Computed values

CsAu in Cmcm
functional: r²SCAN+rVV10
net magnetization: 0.00 μB/atom

RbNb(PO4)2 in R-3
functional: DFT (r2SCAN)
net magnetization: 0.00 μB/atom

cubic GeSi2N4 in Fd-3m
functional: DFT (r2SCAN)
net magnetization: 0.00 μB/atom

Na2Ta4O11 in R-3c
functional: DFT (r2SCAN)
net magnetization: 0.00 μB/atom

full-Heusler YPd2Bi
functional: DFT (r2SCAN)
net magnetization: 0.00 μB/atom

trigonal RhPt2Bi3 in P3m1
functional: r²SCAN+D4
net magnetization: 0.00 μB/atom

tetragonal ordered MgPd2Sn0.5Si0.5 in P4/mmm
functional: DFT (r2SCAN)
net magnetization: 0.00 μB/atom

rhombohedral Rb2Sr(TeO3)2 in R-3m
functional: DFT (r2SCAN)
net magnetization: 0.00 μB/atom

Lu2SbCl2 in P-3m1
functional: r²SCAN+rVV10
net magnetization: 0.00 μB/atom

orthorhombic KLi2As in Pmmn
functional: hybrid DFT (HSE06)
net magnetization: 0.00 μB/atom

tetragonal SrHCl in P4/nmm
functional: r²SCAN+D3
net magnetization: 0.00 μB/atom

cubic Na6OSBr2 in Fm-3m
functional: DFT (r2SCAN)
net magnetization: 0.00 μB/atom

Bi(CO3)F in Fdd2
functional: hybrid DFT (HSE06)
net magnetization: 0.00 μB/atom

Pd2HgZn in P4/mmm
functional: DFT (PBEsol)
net magnetization: 0.00 μB/atom

tetragonal Th2SiN2 in I4/mmm
functional: DFT (r2SCAN)
remark: the magnetic order is undecided
net magnetization: 0.00 μB/atom

trigonal Mg3Ga4Se6S3 in P-3m1
functional: r²SCAN+rVV10
net magnetization: 0.00 μB/atom